Calculated properties

Calculations on a Cl atom (bonded to B; one of 3 alike) of intact adsorbed BCl3 on amorphous Si$_3$N$_4$ surface bearing 4.3 F nm⁻² and 4.3 NH nm⁻² (coverage = 0.86/nm2) with HSE06 ΔSCF on r²SCAN+rVV10 geometries (remark: not checked against measurements; one small patch, and a learned potential made the glass; the surface is metastable, as it has a lower form) yield a Cl 2p3/2 core-electron binding energy shift (ΔCEBE) relative to Cl bound to B in an isolated BCl$_3$ molecule of -3.28 eV.
Calculations on an ordered monolayer of the carboxylic acid C12H22O2 (R-COOH → RCOO* + ½ H2, R = undec-10-enyl) on bare Rh(111) (4.6 molecules per nm², 2 per cell) with rev-vdW-DF2 (remark: not checked against measurements) yield a monolayer formation energy per molecule from the uncoated substrate and the vapor (negative values favorable) of -1.68 eV, an energy change per unit area on reaction of the gas with the uncoated surface (negative if energy is released) of -7.7 eV/nm² and a work function of the surface without the monolayer of 5.46 eV.
Calculations on an O atom (bonded to 2 In and 1 Ga at 1.87 to 2.23 Å) in amorphous In-Ga mixed oxide with a molar In-to-Ga ratio of 2:1 (non-defective cell, melt-quench realization 7) with r2SCAN meta-GGA (remark: such values missed their lab check; a learned potential made the glass) yield a nuclear quadrupole coupling constant C_Q of ¹⁷O of 4.70 MHz and a quadrupolar asymmetry parameter η$_Q$ of 0.35.
Calculations on Mn_4 cluster on monolayer WS$_2$ (best structure from the search, no reaction with the substrate) with rev-vdW-DF2 (remark: the same calculation in r2SCAN+rVV10 missed its lab check) yield an energy per atom to break the cluster up completely into isolated adatoms on the surface of 0.96 eV.
With r²SCAN+rVV10//rev-vdW-DF2, we obtain for CH$_3$O adsorbed on the MeCp-precovered Ru(0001) surface (1.9 MeCp/nm²) (lateral cell area: 1.59 nm²) (remark: the same calculation in rev-vdW-DF2 missed its lab check on clean surfaces) a formation energy taking CH$_4$(g), H$_2$O(g) and H$_2$(g) as reference states of 0.43 eV.
With r2SCAN meta-GGA, we obtain for an O atom (neighbours Ga at 1.91 Å (which has 5 O), Ga at 1.92 Å (4 O), Ga at 1.96 Å (4 O); 2.16 Å from the defect) at an O vacancy (charge +2; the missing O was bonded to 3 Ga; nearest metals Ga at 1.9 Å, Ga at 2.4 Å, Ga at 2.7 Å, Ga at 3.0 Å and Ga at 3.2 Å) in non-crystalline Ga$_2$O$_3$ (remark: such values missed their lab check; a learned potential made the glass) a nuclear quadrupole coupling constant C_Q of ¹⁷O of 6.74 MHz and a quadrupolar asymmetry parameter η$_Q$ of 0.38.
Calculations on the reaction Zr(PMe3)2* + 4 F* → Zr vacancy + ZrF4(PMe3)2(g) at a top Zr atom (originally bonded to 6 F) on ZrF$_4$ in the amorphous phase (A = 1.39 nm² per surface cell) with rev-vdW-DF2//r²SCAN+rVV10 (remark: not checked against measurements; a state may be metastable; one site of one small amorphous model) yield a desorption energy of the etching product of 2.96 eV.
Calculations on the gas-phase conversion of SiBr(OH)$_3$ to Si(OH)$_4$ via protonolysis by H$_2$O with release of HBr with r²SCAN-D4//ωB97X-D3(BJ) (remark: the same calculation in ωB97M-V missed its lab check on activation energies) yield an enthalpic barrier at 298 K from infinitely separated reactants along the singlet reaction path of 40.0 kJ/mol.
With r2SCAN meta-GGA, we obtain for a Zn atom (bonded to 4 O; to 5 O without the defect; 2.35 Å from the defect) at interstitial H (charge +1; as a hydroxyl; nearest metals Zn at 2.3 Å, Zn at 2.4 Å, Zn at 2.4 Å, Zn at 2.6 Å and Ga at 3.6 Å) in amorphous Ga-Zn oxide (Ga:Zn = 1:1) (remark: not checked against measurements; a learned potential made the glass; without the cell's charged background, about 0.2 eV higher per unit of positive charge; with the core hole its sign may differ) an initial-state contribution to the Zn 1s binding energy shift from the average over Zn atoms in the defect-free film of 0.10 eV and a Zn 1s binding energy shift in the initial-state approximation, relative to the same atom without the defect of 0.07 eV.
Calculations on the aqueous oxidation of the Ga-Sb bond of Ga(OH)2(H2O)-SbH2 (a cluster model of GaSb) by Br2 (3 further explicit waters, etchant at 1 mol/L, multistep oxidation) with r²SCAN-D4/SMD//B3LYP-D4 (remark: this method missed its lab check; in ωB97M-V/SMD it lies below a neighboring minimum, so is no barrier from that side; includes the metal's uptake of water; the metal may hold too few waters) yield a G$_{rel}$ of the 3rd TS (Ga-Sb bond-breaking step, T = 25 °C, zero at isolated reactants) of -209.7 kJ/mol.
With r²SCAN ΔSCF on r²SCAN+rVV10 geometries, we obtain for a C atom (in C5H2F6O2; bonded to H and 2 C) of reacted hexafluoroacetylacetone (enol) (inserted into a surface Ge-Si bond) on dimerized (100) face of Si$_{0.5}$Ge$_{0.5}$, each dimer carrying OH on its silicon atom and H on its germanium atom, with the OH groups zigzagging from side to side along the row (coverage = 0.82/nm2) (remark: not checked against measurements; one random arrangement of the alloy; other products may be lower) a shift in carbon 1s binding energy from that of carbon bonded to hydrogen and 2 carbon atoms in hexafluoroacetylacetone vapour of -2.80 eV, an initial-state part of the C 1s shift (relative to C bonded to H and 2 C in gaseous Hhfac) of -1.08 eV and a final-state (screening) part of the C 1s shift (relative to C bonded to H and 2 C in gaseous Hhfac) of -1.72 eV.
Calculations on a near-interface carbon interstitial in Al$_2$O$_3$/4H-SiC(0001) (1.7 Å into the 4H-SiC from interface 2, the C face, (000-1), of 4H-SiC against Al2O3, bonded to 2 C at charge +2, bonded to 2 C + 1 Si at charge -2) with HSE06 hybrid DFT (remark: one site in one model; shallow levels aren't counted; includes a wider rearrangement of the stack; the defect moves or rebonds away from this site) yield a most stable defect charge state at the valence-band edge of 4H-SiC of 2 e and a lowest-formation-energy charge state at the 4H-SiC conduction band minimum of -2 e.
With HSE06 at r²SCAN's lattice, we obtain for W on Hf's site next to interstitial H in HfZrO4 [Pc] (polar orthorhombic phase, Hf and Zr in alternate (001) planes, charge -2, C1 symmetry, local vibrational mode: the highest of 3, mainly a stretch of W-H) a harmonic vibrational frequency of 1956 cm^-1.
With HSE06 ΔSCF, we obtain for an O atom (bonded to 2 Si at 1.65 to 1.69 Å with an angle of 144°; 1.1 Å from the defect's centre; 0.4 Å into the 4H-SiC from the interface at the Si face (0001) of 4H-SiC) at a C vacancy (charge 0; 1.3 Å into the 4H-SiC from the interface at the Si face (0001) of 4H-SiC) in a stack of SiO$_2$ on 4H-SiC(0001) and (000-1) (remark: atoms' shifts narrowly missed their lab check; one small model of the interface; atoms move off their sites) a ΔE$_B$(O 1s) relative to the same atom in the defect-free system of -0.09 eV.
With r2SCAN meta-GGA, we obtain for Ru in an interstitial position in rutile magnesium fluoride (remark: the spin is unsure; a lower state may be missing) a local magnetic moment on the Ru atom in charge state -2, within its PAW sphere of 1.83 Bohr magnetons.
With r²SCAN + one-dimensional multiphonon theory with HSE06 coupling, we obtain for Ta replacing Al in aluminum nitride (net magnetization 2 μB (q = 0), 3 μB (q = -1)) (remark: the carrier changes its orbital on the way; such values missed their lab check badly, and real capture can be far faster) a σ$_n$ (direct multiphonon, 300 K, q = 0) of 2.2e-16 cm².
Calculations on a Sn–vacancy defect pair (Sn$_{Ga}$–V$_{As}$) in gallium arsenide (charge +2, atom: Ga with 3 As at 2.40 Å, 2.9 Å from the defect) with PBEsol ΔSCF on r²SCAN geometries (remark: such values missed their lab check, which had only other elements; one k-point can split like atoms by about 0.3 eV; less sure, as charge may have moved towards the hole) yield a Ga 2p BE shift vs. pristine crystal of 0.81 eV.
Calculations on a Cl–Zn defect pair (Cl$_{O}$–Zn$_{Al}$) in corundum (alumina) (charge +1, spin 1/2, about C1 symmetry, nucleus: Al with 5 O at 1.78 to 2.03 Å and 1 Cl at 2.25 Å, 2.03 Å from the atom with the most spin) with DD-PBE0 on HSE06 geometries (remark: the isotropic part lacks core polarization) yield a ²⁷Al Fermi contact coupling A$_{iso}$ of -10.2 MHz and a b(²⁷Al) = (A$_∥$ − A$_{iso}$)/2 of 0.90 MHz.
With DD-PBE0 on HSE06 geometries, we obtain for Sc on Si's site next to a vacancy of C in 4H-SiC [P63mc] (4H polytype, charge -2, spin 1/2, on the hexagonal site of C and the quasi-cubic site of Si, about Cs symmetry, nucleus: Si with 4 C at 1.88 to 1.89 Å, 5.15 Å from the atom with the most spin, mean of 2 alike) a spin density integrated over the atom's Voronoi cell of 0.022 electrons.
Calculations on the decomposition of *HCOOH to *HCO and *OH on CH$_2$CHCHCH$_2$-modified Mo(110) (CH$_2$CHCHCH$_2$ coverage 1.8 nm⁻²) (lateral cell area: 1.12 nm²) with rev-vdW-DF2 (remark: this method missed its lab check on clean surfaces' barriers; the layer has a lower arrangement that the search missed; any barrier to entering the layer is left out) yield a transition-state energy referenced to the vapour-phase reactant of -1.44 eV.
With r2SCAN meta-GGA, we obtain for the 11 O atoms (those within 4 Å of the defect) at an O vacancy holding one H (charge -1; as H on metal; the missing O was bonded to 3 Zn; nearest metals Zn at 1.7 Å, Zn at 1.7 Å, Zn at 2.8 Å, Zn at 3.1 Å and In at 3.1 Å) in amorphous In-Zn mixed oxide with a molar In-to-Zn ratio of 1:2 (remark: not checked against measurements; a learned potential made the glass; it may ionize in a larger cell; metals trap two of the electrons, and in HSE06 such forms are almost never as stable as charge +1; includes a lasting rearrangement of the glass; without the cell's charged background, about 0.2 eV higher per unit of positive charge) a site-averaged initial-state O 1s CLBE shift relative to the same sites without the defect of -0.30 eV.
With PBEsol on r²SCAN+rVV10 geometries, we obtain for a (110)-cut slab of alpha-PbO$_2$-type GeO$_2$ (Pbcn) with 4 cationic layers and vacuum on both sides (indexed in a 4.3 × 5.3 × 4.8 Å basis, double-sided HF adsorption, 2 per side per 33 Å² cell) (remark: not checked against measurements) a γ$_{surf}$ (mean of both faces, relative to the crystal and free HF at 0 K) of -0.66 J m⁻², an E$_{rel}$ (refs. bulk P42/mnm rutile and free HF, 0 K) of -69.2 meV per cation, a parent-crystal energy referenced to the bulk P42/mnm rutile phase of 98.0 meV per cation and an adsorption energy per HF relative to the bare film (negative if favorable) of -1.990 eV.
Calculations on a C atom (in C8H25HfN4; bonded to 3 H and N; one of 8 alike) of reacted Hf(NMe2)4 (turned into C8H25HfN4 (with H from the slab, on F)) on GaN(10-10), with one F on each top Ga and one H on each top N (coverage 1.01 per nm²) with r²SCAN ΔSCF on r²SCAN+rVV10 geometries (remark: not checked against measurements; other products may be lower) yield a core-level shift of C 1s, referenced to C bonded to 3 H and N in isolated Hf(NMe2)4, mean of 8 such atoms of 0.42 eV, an initial-state term of the C 1s BE shift, ref. C bonded to 3 H and N in gaseous Hf(NMe2)4 (average of 8 such atoms) of 1.33 eV and a C 1s core-level shift, final-state (screening) term, referenced to the average over 8 C bound to 3 H and N in gaseous TDMAH of -0.91 eV.
Calculations on the band of the rock of CH3 bonded to Si (mixed with the wag of SiH2 bonded to C and Ge; 2 modes per cell) at the reacting site after the step SiH3CH3(g) → SiH2CH3* + H* (at the two atoms of one dimer (bare Ge and bare Ge)) on clean 2×1-reconstructed Ge(001) surface (A$_{cell}$ = 2.6 nm²) with r²SCAN+rVV10 (remark: the product may have lower forms) yield a ν̃_harm of the band's lowest-wavenumber component of 854 cm^-1, a position of the band's highest-lying mode in the harmonic approximation of 884 cm^-1, a harmonic vibrational wavenumber for light polarised along the surface normal of 854 cm^-1 and an infrared absorption wavenumber (harmonic approx., in-plane field) of 862 cm^-1.